Computed values

| Crystal | Space group | System | Theory | Remark | Result |
|---|---|---|---|---|---|
| wurtzite AlN | P63mc | W on Al's site, charge -1, spin 2, about Cs symmetry, nucleus: N with 3 Al at 1.85 to 1.87 Å and 1 W at 2.09 Å, 2.09 Å from the atom with the most spin | r2SCAN on HSE06 geometries | sensitive to the k-mesh; in a test radical the isotropic part was over 25% off the all-electron value | isotropic part of the nitrogen-14 hyperfine tensor 1.57 MHz; axial part b of the ¹⁴N hyperfine interaction (A∥ = a_iso + 2b) -0.81 MHz |
| wurtzite GaN | P63mc, no. 186 | iron–fluorine complex (Fe_Ga–F_i), charge -1, spin 5/2, about Cs symmetry, nucleus: N with 3 Ga at 1.94 to 1.95 Å and 1 Fe at 1.98 Å, 1.98 Å from the atom with the most spin | DD-PBE0 on HSE06 geometries | - | isotropic part of the nitrogen-14 hyperfine tensor 4.27 MHz; axial part b of the ¹⁴N hyperfine interaction (A∥ = a_iso + 2b) 0.69 MHz; ¹⁴N NQCC -1.12 MHz; local spin population from Voronoi analysis 0.133 electrons |